First-principles data

When AuPd<sub>6</sub>La<sub>2</sub>B (space group C2/m, monoclinic) is calculated with r2SCAN, the unscreened free-electron (Drude) plasma energy is 2.81 eV, the minimum unscreened ħω_p over polarizations is 2.65 eV, the ħω of the lowest plasmon is 8.91 eV, the negative of the ratio of the real to the imaginary part of the permittivity at 633 nm is 0.05, the solar absorptance α<sub>s</sub> (opaque) is 46 % and the visible light transmittance of a 10 nm film is 30 %.
We ran r2SCAN on MnHf<sub>5</sub>Sb<sub>2</sub> (space group I4/mcm, tetragonal) and found that its magnetization M is 0.23 μB/atom.